Calculated properties

Task: estimate the RPBE on rescaled r2SCAN geometries result for H at an interstitial site in niobium diboride [P6/mmm, #191] (under 1 bar of H2, if no compound forms) (remark: not checked against measurements; the real crystal is probably full of vacancies, unlike this ideal one).
Answer: log10 of the solubility in H atoms per host atom (100 °C) -36.3, log10 of the solubility in H atoms per host atom (400 °C) -21.7 and log10 of the solubility in H atoms per host atom (800 °C) -14.9

Q: What does r2SCAN give for interstitial H in TaSi2 [P6222] (under 1 bar of H2, if no compound forms) (remark: not checked against measurements)?
A: The log10 of the solubility in H atoms per host atom (100 °C) is -17.4, the log10 of the solubility in H atoms per host atom (400 °C) is -11.3 and the log10 of the solubility in H atoms per host atom (800 °C) is -8.4.